DFT results

HSE06 + spin-orbit coupling gives holes in MgZnSeS (space group R3m) a 900 K Seebeck coefficient when doped to 1e+18 carriers per cubic centimeter of 652 uV/K, a 900 K Seebeck coefficient when doped to 1e+19 carriers per cubic centimeter of 455 uV/K, a 900 K Seebeck coefficient when doped to 1e+20 carriers per cubic centimeter of 265 uV/K and a 900 K Seebeck coefficient when doped to 1e+21 carriers per cubic centimeter of 119 uV/K.
r2SCAN + spin-orbit coupling predicts that free carriers (electrons) in Sr3GeN3 (space group R-3) (remark: The undoped crystal's own electrons and holes change the coefficient by 10 μV/K or more up to 10¹⁹ per cm³ at 600 K and up to 10²⁰ at 900 K, and the second set's often at heavier doping and lower temperature too. Those values hang on the gap, and on giving electrons and holes the same relaxation time. r2SCAN usually makes a gap too narrow. HSE06 gives these bands a gap of 0.79 eV) has a 900 K Seebeck coefficient when doped to 1e+18 carriers per cubic centimeter of -54 uV/K, a 900 K Seebeck coefficient when doped to 1e+19 carriers per cubic centimeter of -129 uV/K, a 900 K Seebeck coefficient when doped to 1e+20 carriers per cubic centimeter of -224 uV/K and a 900 K Seebeck coefficient when doped to 1e+21 carriers per cubic centimeter of -79 uV/K.
r2SCAN + spin-orbit coupling gives holes in BiSbTe3 (space group R3m) (remark: The undoped crystal's own electrons and holes change the coefficient by 10 μV/K or more up to 10¹⁹ per cm³ at 300 K, up to 10²⁰ at 600 K and up to 10²⁰ at 900 K, and the second set's often at heavier doping and lower temperature too. Those values hang on the gap, and on giving electrons and holes the same relaxation time. r2SCAN usually makes a gap too narrow. HSE06 gives these bands a gap of 0.07 eV) a 900 K Seebeck coefficient when doped to 1e+18 carriers per cubic centimeter of 21 uV/K, a 900 K Seebeck coefficient when doped to 1e+19 carriers per cubic centimeter of 38 uV/K, a 900 K Seebeck coefficient when doped to 1e+20 carriers per cubic centimeter of 146 uV/K and a 900 K Seebeck coefficient when doped to 1e+21 carriers per cubic centimeter of 109 uV/K.
HSE06 + spin-orbit coupling predicts that free carriers (electrons) in BaGe2F6 (space group C2/c) has a 900 K Seebeck coefficient when doped to 1e+18 carriers per cubic centimeter of -788 uV/K, a 900 K Seebeck coefficient when doped to 1e+19 carriers per cubic centimeter of -590 uV/K, a 900 K Seebeck coefficient when doped to 1e+20 carriers per cubic centimeter of -392 uV/K and a 900 K Seebeck coefficient when doped to 1e+21 carriers per cubic centimeter of -192 uV/K.
HSE06 + spin-orbit coupling predicts that holes in SrCaSn (space group Pnma) has a 900 K Seebeck coefficient when doped to 1e+18 carriers per cubic centimeter of -59 uV/K, a 900 K Seebeck coefficient when doped to 1e+19 carriers per cubic centimeter of 368 uV/K, a 900 K Seebeck coefficient when doped to 1e+20 carriers per cubic centimeter of 229 uV/K and a 900 K Seebeck coefficient when doped to 1e+21 carriers per cubic centimeter of 91 uV/K.
HSE06 + spin-orbit coupling predicts that free carriers (electrons) in Ag6Mo2O7ClF3 (space group P3m1) has a 900 K Seebeck coefficient when doped to 1e+18 carriers per cubic centimeter of -640 uV/K, a 900 K Seebeck coefficient when doped to 1e+19 carriers per cubic centimeter of -442 uV/K, a 900 K Seebeck coefficient when doped to 1e+20 carriers per cubic centimeter of -250 uV/K and a 900 K Seebeck coefficient when doped to 1e+21 carriers per cubic centimeter of -89 uV/K.
HSE06 + spin-orbit coupling predicts that free carriers (electrons) in LaAgMo2O8 (space group I-4) has a 900 K Seebeck coefficient when doped to 1e+18 carriers per cubic centimeter of -736 uV/K, a 900 K Seebeck coefficient when doped to 1e+19 carriers per cubic centimeter of -537 uV/K, a 900 K Seebeck coefficient when doped to 1e+20 carriers per cubic centimeter of -339 uV/K and a 900 K Seebeck coefficient when doped to 1e+21 carriers per cubic centimeter of -148 uV/K.
HSE06 + spin-orbit coupling gives free carriers (electrons) in BaZn(SeO4)2 (space group R-3) a 900 K Seebeck coefficient when doped to 1e+18 carriers per cubic centimeter of -544 uV/K, a 900 K Seebeck coefficient when doped to 1e+19 carriers per cubic centimeter of -347 uV/K and a 900 K Seebeck coefficient when doped to 1e+20 carriers per cubic centimeter of -164 uV/K.
r2SCAN + spin-orbit coupling predicts that electrons in C15 Laves phase BaPd2 (space group Fd-3m) (remark: The undoped crystal's own electrons and holes change the coefficient by 10 μV/K or more up to 10²¹ per cm³ at 300 K, up to 10²¹ at 600 K and up to 10²¹ at 900 K, and the second set's often at heavier doping and lower temperature too. Those values hang on the overlap, and on giving electrons and holes the same relaxation time. HSE06 gives these bands no gap) has a 900 K Seebeck coefficient when doped to 1e+18 carriers per cubic centimeter of -47 uV/K, a 900 K Seebeck coefficient when doped to 1e+19 carriers per cubic centimeter of -48 uV/K, a 900 K Seebeck coefficient when doped to 1e+20 carriers per cubic centimeter of -51 uV/K and a 900 K Seebeck coefficient when doped to 1e+21 carriers per cubic centimeter of -67 uV/K.
r2SCAN + spin-orbit coupling gives electrons in AgBSe2 (space group I-42d) a 900 K Seebeck coefficient when doped to 1e+18 carriers per cubic centimeter of -567 uV/K, a 900 K Seebeck coefficient when doped to 1e+19 carriers per cubic centimeter of -372 uV/K, a 900 K Seebeck coefficient when doped to 1e+20 carriers per cubic centimeter of -202 uV/K and a 900 K Seebeck coefficient when doped to 1e+21 carriers per cubic centimeter of -123 uV/K.
HSE06 + spin-orbit coupling predicts that holes in ordered In2.5Ga0.5F4 (space group I-4) has a 900 K Seebeck coefficient when doped to 1e+18 carriers per cubic centimeter of 846 uV/K, a 900 K Seebeck coefficient when doped to 1e+19 carriers per cubic centimeter of 647 uV/K, a 900 K Seebeck coefficient when doped to 1e+20 carriers per cubic centimeter of 449 uV/K and a 900 K Seebeck coefficient when doped to 1e+21 carriers per cubic centimeter of 250 uV/K.
HSE06 + spin-orbit coupling predicts that holes in Na2ZnS2 (space group Ibam) has a 900 K Seebeck coefficient when doped to 1e+18 carriers per cubic centimeter of 785 uV/K, a 900 K Seebeck coefficient when doped to 1e+19 carriers per cubic centimeter of 587 uV/K, a 900 K Seebeck coefficient when doped to 1e+20 carriers per cubic centimeter of 389 uV/K and a 900 K Seebeck coefficient when doped to 1e+21 carriers per cubic centimeter of 200 uV/K.